AgHgPS4 [I-4]
functional: HSE06
volume: 24.8 Å³/atom

monoclinic SrPdIn3Ga [Cm]
functional: PBEsol
volume: 22.8 Å³/atom